Computed values

* PdRuF$_6$ in R$\bar{3}$, #148, under biaxial strain of -0.5% in the (0001) plane: r²SCAN (remark: doubtful: two programs disagree under PBEsol) net magnetization 0.00 μ_B/atom
* MgScCo$_2$Ni$_2$ in Imm2, #44: GGA-PBEsol net magnetization 0.37 μ_B/atom
* MnSeF in P3m1, #156, applied [11$\bar{2}$0]–[1$\bar{1}$00] shear of +2.25%: rVV10 net magnetization 1.33 μ_B/atom
* TmBi$_2$O$_4$Br in P4/mmm, #123: v2-sregTM net magnetization 0.25 μ_B/atom
* Fe3N2 in I4/mmm, +0.75% uniaxial strain along [100]: HSE06 (remark: not the ground state) net magnetization 0.00 μ_B/atom
* η-Mn3N2 in I4/mmm, -2.4% uniaxial strain along [001]: HSE06 net magnetization 0.00 μ_B/atom
* BaIr in R$\bar{3}$m, #166, at 2 GPa: r²SCAN (remark: doubtful: the run may have ended in a false, metastable or unconverged electronic or spin state) net magnetization 0.45 μ_B/atom
* GdSc3In2N6 in P3m1: HSE06 net magnetization 0.58 μ_B/atom
* NbCoPdSi$_2$ in I$\bar{4}$m2, #119: r²SCAN+SOC net magnetization 0.24 μ_B/atom
* KMnO2 in P2/c: GGA-PBEsol net magnetization 0.00 μ_B/atom
* Mn2FeCoAs8 in C2/m: GGA-PBEsol net magnetization 0.08 μ_B/atom
* AgCuAsO$_4$ in I$\bar{4}$, #82: HISS (remark: doubtful: it relaxed to a cell whose proportions differ from the given one's by over 8%) net magnetization 0.14 μ_B/atom
* MnAl in Pm$\bar{3}$m, #221, under biaxial strain of +1.6% in the (110) plane, other dimensions fixed: r²SCAN net magnetization 1.67 μ_B/atom
* BaCrSO in P2$_1$/m, #11: EV93 net magnetization 0.00 μ_B/atom
* InFeNAs in R3m: HSE12s net magnetization 1.01 μ_B/atom
* In$_2$PdNi in P4/mmm, #123, same cell size and shape as Mg$_2$PdNi: GGA-PBEsol net magnetization 0.00 μ_B/atom